DFT results

According to DFT-r2SCAN, GeSi3 (space group I-42d, no. 122) has a V/N of 20.7 Å³ per atom.

At the DFT-r2SCAN level, KSr3Mg4Rh2 (space group Pm, no. 6) shows a V/N of 33.1 Å³ per atom.

According to DFT-r2SCAN, GaAl4GeSb4 (space group I-4) has a V/N of 28.1 Å³ per atom.

According to DFT-HSE06, Sr2ZnP2 (space group Pmmn) has a V/N of 25.3 Å³ per atom.